AlTaO4 (space group C2/m, No. 12), (0 0 1) face, 18.6 Å thick by GGA-PBE => ionisation energy 6.84 eV